DFT results

amorphous SiO2 with 1.4 free OH per nm², etch step (*O)3Si(OH) + HF(g) → (*O)3SiF + H2O(g) (HF replacing OH), at the Si that starts bonded to O at 1.62, O at 1.64, O at 1.64 and O at 1.66 Å, whose 1.62 Å bond breaks, 1.45 nm² cell by transition-state theory on HSE06-D3(BJ)//r2SCAN+rVV10 with a ωB97M-V cluster correction (remark: r2SCAN+rVV10 missed its lab check on barriers; one patch of a glass that a learned potential made; one site of one small amorphous model; other bonds change too; the surface is metastable, as it has a lower form) => common logarithm of the rate in s⁻¹ per empty site for crossing the barrier from the gas at 1 Torr and 25 °C -9.6, common logarithm of the rate in s⁻¹ per empty site for crossing the barrier from the gas at 1 Torr and 250 °C -4.6, common logarithm of the rate in s⁻¹ per empty site for crossing the barrier from the gas at 1 Torr and 600 °C -1.9, base-10 logarithm of the first-order rate constant in s⁻¹ for reaction of the adsorbed reactant at 25 °C -5.0, base-10 logarithm of the first-order rate constant in s⁻¹ for reaction of the adsorbed reactant at 250 °C 2.1, base-10 logarithm of the first-order rate constant in s⁻¹ for reaction of the adsorbed reactant at 600 °C 5.9
clean silicon (001) surface with a 2×1 reconstruction, reaction PCl3(g) → PCl2* + Cl* (dissociative adsorption; the two halves go to opposite ends of two neighbouring dimers) at whichever two nearby dimer atoms give the lowest path (bare Si and bare Si), A = 2.36 nm² per surface cell by transition-state theory on RPBE//r2SCAN+rVV10 (remark: r2SCAN+rVV10 missed its lab check on barriers) => lg(r/s⁻¹) per free surface site, gas → TS, 1 Torr, 400 °C -2.5, lg(r/s⁻¹) per free surface site, gas → TS, 1 Torr, 600 °C -1.7, lg(r/s⁻¹) per free surface site, gas → TS, 1 Torr, 800 °C -1.1, lg(r/s⁻¹) per free surface site, gas → TS, 1 Torr, 1000 °C -0.7
Si0.5Ge0.5(100)-(2×1), with one H on each dimer atom, etch step (*Ge)(*Si)SiF2 + HF(g) → (*Ge)SiF3 + *SiH (HF breaking the Si-Si back bond; once the site has reacted with 1 HF), at the Si that starts bonded to F at 1.60, F at 1.61, Si at 2.35 and Ge at 2.39 Å, whose 2.35 Å bond breaks, 1.22 nm² cell by transition-state theory on HSE06-D3(BJ)//r2SCAN+rVV10 (remark: r2SCAN+rVV10 missed its lab check on barriers; one random arrangement of the alloy) => common logarithm of the rate in s⁻¹ per empty site for crossing the barrier from the gas at 1 Torr and 25 °C -19.7, common logarithm of the rate in s⁻¹ per empty site for crossing the barrier from the gas at 1 Torr and 250 °C -10.0, common logarithm of the rate in s⁻¹ per empty site for crossing the barrier from the gas at 1 Torr and 600 °C -4.7, base-10 logarithm of the first-order rate constant in s⁻¹ for reaction of the adsorbed reactant at 25 °C -13.9, base-10 logarithm of the first-order rate constant in s⁻¹ for reaction of the adsorbed reactant at 250 °C -2.7